Formula & Space group & Functional & Dimensionless Fröhlich hole–LO-phonon coupling strength & Electron Fröhlich coupling constant \\
\hline
In$_2$Se$_4$Te & I4/m, #87 & r²SCAN & 2.4 & 0.64 \\
Al$_2$As$_4$Sr$_3$ & C2/c, #15 & r²SCAN & 0.89 & 1.2 \\